Simulation summary

tetragonal Al3Sc2 (P4/m) by DFT-HSE06 -> cell volume per atom 18.8 Å³/atom
rhombohedral PdRh3Ca2 (R-3m) by DFT-HSE06 -> lowest optical-branch frequency at the BZ center (negative for an imaginary mode) 86.01 cm-1
tetragonal BiCu2LaO2S2 (P4mm) by DFT-PBEsol (remark: without LO-TO splitting) -> highest-frequency Γ mode without LO–TO splitting 447 cm-1
orthorhombic ordered LaAgZn0.5Hg0.5Ga2 (C222) by rVV10+U -> cell volume per atom 21.9 Å³/atom